Simulation summary

| compound | symmetry | case | functional | remark | result |
|---|---|---|---|---|---|
| zirconia | No. 137 | Fe interstitial defect, best-case growth conditions for incorporation, μ_Fe = 0 eV with the elemental standard state as zero | r²SCAN with HSE06 band edges | a lower state may be missing; not checked against measurements | formation energy at the VBM for charge state +5 -9.58 eV; formation energy at the VBM for charge state +4 -8.24 eV; formation energy at the VBM for charge state +3 -6.31 eV; formation energy at the VBM for charge state +2 -3.66 eV; formation energy at the VBM for charge state +1 -0.55 eV; formation energy at the VBM for charge state 0 4.28 eV |
| zinc-blende InP | F-43m | interstitial Ru, in the growth that favours it most, with chemical potentials relative to the elements of -0.78 eV for Ru | r²SCAN+rVV10 with HSE06 band edges | a lower state may be missing; not checked against measurements | formation energy at the VBM for charge state +2 2.88 eV; formation energy at the VBM for charge state +1 3.10 eV; formation energy at the VBM for charge state 0 3.92 eV; formation energy at the VBM for charge state -1 5.53 eV; formation energy at the VBM for charge state -2 7.52 eV; defect formation energy at mid-gap 3.80 eV |
| rutile magnesium fluoride | - | Ga substituting for Mg, dopant-favourable growth limit, (Δμ_Ga, Δμ_Mg) = (0, -3.77) eV with respect to the elements | r²SCAN with HSE06 band edges | not checked against measurements | formation energy at the VBM for charge state +1 -5.16 eV; formation energy at the VBM for charge state 0 1.92 eV; formation energy at the VBM for charge state -1 8.81 eV; defect formation energy at mid-gap -0.43 eV |
| 3R-MoS2 | R3m | La on Mo's site, in the growth that favours it most, with chemical potentials relative to the elements of -5.71 eV for La and -2.15 eV for Mo | r²SCAN+rVV10 with HSE06 band edges | not checked against measurements | formation energy at the VBM for charge state -1 6.38 eV; formation energy at the VBM for charge state -2 7.14 eV; formation energy at the VBM for charge state -3 8.37 eV; defect formation energy at mid-gap 5.66 eV |
| ordered Ga$_{0.125}$Al$_{0.875}$N | No. 8 | Si substituting for Al, at the 4b lattice site of an ordered alloy, with 4 nitrogen neighbours averaging 1.89 Å from the site, grown to favour this defect most, with silicon at a chemical potential of -1.24 eV and aluminum at -1.96 eV, taking the pure elements as zero | r²SCAN with HSE06 band edges | not checked against measurements | formation energy at the VBM for charge state +1 -2.74 eV; formation energy at the VBM for charge state -1 8.18 eV; defect formation energy at mid-gap -0.13 eV |
| ceria (CeO$_2$) | No. 225 | N interstitial defect, best-case growth conditions for incorporation, μ_N = -1.03 eV with the elemental standard state as zero | r²SCAN with HSE06 band edges | a lower state may be missing; not checked against measurements | formation energy at the VBM for charge state +3 0.19 eV; formation energy at the VBM for charge state +2 1.25 eV; formation energy at the VBM for charge state +1 2.88 eV; formation energy at the VBM for charge state 0 5.60 eV; formation energy at the VBM for charge state -1 7.40 eV; formation energy at the VBM for charge state -2 11.84 eV |
| indium gallium zinc oxide | No. 160 | Li substituting for Ga, dopant-favourable growth limit, (Δμ_Li, Δμ_Ga) = (-2.91, -3.76) eV with respect to the elements | r²SCAN with HSE06 band edges | not checked against measurements | formation energy at the VBM for charge state +2 3.14 eV; formation energy at the VBM for charge state -2 5.77 eV |
| aluminum arsenide | - | Ru substituting for Al, dopant-favourable growth limit, (Δμ_Ru, Δμ_Al) = (-0.6, -0.88) eV with respect to the elements | r²SCAN with HSE06 band edges | not checked against measurements | formation energy at the VBM for charge state +1 1.67 eV; formation energy at the VBM for charge state 0 2.68 eV; formation energy at the VBM for charge state -1 4.32 eV; formation energy at the VBM for charge state -2 6.48 eV; formation energy at the VBM for charge state -3 9.37 eV; defect formation energy at mid-gap 2.68 eV |